Computed values

Compound; Case; Method; Remark; Reaction energy for dissociation at 0 K [eV]
the gas-phase dissociation W(CO)2(NO)⁻ → W(CO)(NO)⁻ + CO; -; ωB97M-V//ωB97X-D3(BJ); "not checked against measurements; a ground state's spin is unsure; spin-contaminated"; 1.87
gas-phase dissociation dmamp⁺ (rearranged) → (CH3)2NCH2C(CH3)2 + O⁺; parent molecule: 1-dimethylamino-2-methyl-2-propoxyl radical; ωB97M-V//ωB97X-D3(BJ); "not checked against measurements; unsure, as CCSD(T) disagrees"; 13.10
reaction SiHFI⁺(g) → SiFI⁺(g) + H(g); -; ωB97M-V//ωB97X-D3(BJ); not checked against measurements; 3.62
the gas-phase dissociation SiH2Me⁻ → SiHMe + H⁻; -; ωB97M-V//ωB97X-D3(BJ); not checked against measurements; 3.16
gas-phase dissociation AuMe3⁺ → AuMe2⁺ + CH3; -; ωB97M-V//ωB97X-D3(BJ); not checked against measurements; 0.97
breakup of the free negative ion GaBr2I⁻ into GaBr2⁻ and I fragments; -; ωB97M-V//ωB97X-D3(BJ); not checked against measurements; 1.67
gas-phase dissociation of the weakly bound complex CHCl2I⁻ into CCl2I and H⁻; -; ωB97M-V//ωB97X-D3(BJ); not checked against measurements; 4.68
gas-phase dissociation PtCp(OH)⁻ (rearranged) → PtCp + OH⁻; -; ωB97M-V//ωB97X-D3(BJ); not checked against measurements; 3.73